Within SevenNet-0 (machine-learned potential), magnesium titanium gallium oxide (Mg₂Ti₃GaO₈) [R-3m] is found to have an E_form of -2.7 eV atom⁻¹. TlInSn₂Bi₂ intermetallic [Cm] was studied in HSE06 (remark: doubtful: it includes the strain energy of another functional's geometry), where its E_form equals 0.1 eV atom⁻¹. Within r²SCAN, lead germanide (PbGe₅) [P2₁/m] is found to have an E_form of 0.1 eV atom⁻¹. Within MS-PBEl, TiZrN2 [P-6m2] is found to have an E_form of -1.6 eV atom⁻¹. Within HSE06, CsSbSeTe [R3m] is found to have an E_form of -0.6 eV atom⁻¹. Within optB88-vdW, tantalum nickel silicide (TaNi₆Si) [P4/mmm] (remark: doubtful: it includes the strain energy of another functional's geometry) is found to have an E_form of -0.4 eV atom⁻¹. ZrNbTi₂V₂Ru₂ [P-4m2] was studied in PBEsol, where its E_form equals -0.2 eV atom⁻¹. Within r2SCAN+D3(BJ), Ti4SnS7Se3 [P3m1] is found to have an E_form of -1.3 eV atom⁻¹. Within PBEsol, ZnPb₂S₂Se [C2] is found to have an E_form of -0.5 eV atom⁻¹. Within PET-OMAD-S (machine-learned potential), ScTi3Bi2P2 [P-6m2] (P3m1 order with 28% unlike pairs) (remark: doubtful: a label or description may not fit the structure that was computed) is found to have an E_form of -0.9 eV atom⁻¹. Within HSE06, Ti₂Ni₄SnGa intermetallic [P4/mmm] is found to have an E_form of -0.3 eV atom⁻¹. Within LDA, Hf5C4O [R-3m] (remark: doubtful: it includes the strain energy of another functional's geometry) is found to have an E_form of -1.4 eV atom⁻¹.